Calculated properties

compound	space group	method	result
Pb3S2Se	C2/m	WC	calculated band gap 0.40 eV
B2 MgY	Pm-3m	DFT (PBEsol)	DOS near E_F (about ±0.2 eV) 1.273 states/eV per atom; mean carrier speed at the Fermi energy 2.983 10⁵ m/s